Compound	Symmetry	Functional	Result
InZn2Ba2	No. 65	r2SCAN	field gradient Vzz (Ba) -2.92 ×10²¹ V/m²; field gradient's asymmetry (Ba) 0.12; quadrupole coupling size (Ba) 16.6 MHz; highest NQR line (Ba) 8.34 MHz; field gradient Vzz (Zn) 5.16 ×10²¹ V/m²; field gradient's asymmetry (Zn) 0.69
CsAlSe2	C2/c	r2SCAN+rVV10	electron mass (at 5° from the normal to the ab plane) 0.24 m_e; electron mass (at 5° from a) 0.30 m_e; electron mass (along b) 0.33 m_e